scandium ruthenium carbide (Sc₃RuC₄) (space group Immm), (100) surface, 8.2 Å thin film
functional: PET-OMat-S (machine-learned potential)
E_surf: 1.6 J/m2

As₂Sb₂SeTe₅ (space group Pm), isolated sheet, 2-layer stack
functional: HSE06
calculated band gap: 0.6 eV